First-principles data

- Zr2Ta3Ge4 in P21/c: HSEsol calculated band gap 0.00 eV
- GaAl2Sb3 in Cc, boron-for-gallium substitution, 1 in every 6 substituted: DSH calculated largest eigenvalue gap in the neighborhood of the Fermi level 1.445 eV, calculated energy gap between occupied and unoccupied states 1.445 eV